HSE06 run on NaH₂PO₂ [C2/m, monoclinic] finished: calculated electronic band gap of a single layer = 6.59 eV